Simulation summary

A free-standing 2D crystal of Bi2BrI3Cl2 was studied in DFT-PBEsol, where its energy of mixing from Bi2BrI5 and Bi2BrCl5 as such sheets equals 4.642 meV/atom.
Within PET-MAD-S 1.6+D3(BJ) (machine-learned potential), a sheet of Bi2BrICl4 is found to have an energy of mixing from Bi2BrI5 and Bi2BrCl5 as such sheets of 1.901 meV/atom.